Au (Fm-3m, #225), Fe dissolved by RPBE on r²SCAN geometries (remark: the same calculation in r2SCAN missed its lab check on differences between solutes) → activation energy for vacancy-mediated diffusion at equilibrium, referenced to the most stable site 0.98 eV
Re (P6_3/mmc, #194), Hf dissolved by DFT-r2SCAN (remark: this method missed its lab check on differences between solutes) → activation energy for vacancy-mediated diffusion at equilibrium, referenced to the most stable site 4.39 eV